Simulation summary

r²SCAN gives Be<sub>5</sub>Sb<sub>2</sub>Te<sub>4</sub>(100) in I4<sub>1</sub>/amd, no. 141 a surface energy per unit area of 0.53 J/m^2.

r²SCAN gives Bi<sub>4</sub>Rh<sub>3</sub>Ni<sub>3</sub>Y<sub>6</sub>Sb<sub>2</sub>(001) in Pmm2, no. 25 (non-spin-polarized) a surface energy per unit area of 1.02 J/m^2.

r²SCAN predicts that InAu<sub>5</sub>Cu<sub>2</sub>(101) in I4/mmm, no. 139 has a surface energy per unit area of 0.87 J/m^2.

r²SCAN gives AlCrMn<sub>2</sub>(210) in Fm-3m, no. 225 a surface energy per unit area of 1.79 J/m^2.

r²SCAN+rVV10 predicts that LiOH·H<sub>2</sub>O(110) in Ama2, no. 40 has a surface energy per unit area of 0.45 J/m^2.

r²SCAN predicts that Co<sub>3</sub>Fe<sub>4</sub>Sc(111) in P4/mmm, no. 123 has a surface energy per unit area of 2.22 J/m^2.

r²SCAN gives the (010) surface of CdZn3In2Al2As4S4 in Cmm2 a surface energy per unit area of 0.79 J/m^2.

r²SCAN predicts that ThSc<sub>8</sub>Nd<sub>7</sub>O<sub>24</sub>(101) in Pm, no. 6 has a surface energy per unit area of 1.30 J/m^2.

r²SCAN gives the (0001) surface of BiCdSbO6 in P312 a surface energy per unit area of 0.62 J/m^2.

r²SCAN predicts that the (100) surface of BeZnAl2As2Te2 in P-421m has a surface energy per unit area of 0.71 J/m^2.

r²SCAN gives Ta<sub>4</sub>Ti<sub>9</sub>NaNS<sub>25</sub>(0001) in P3, no. 143 a surface energy per unit area of 0.06 J/m^2.

r²SCAN predicts that ReW<sub>7</sub>AgBa<sub>15</sub>O<sub>40</sub>(001) in Cm, no. 8 has a surface energy per unit area of 0.48 J/m^2.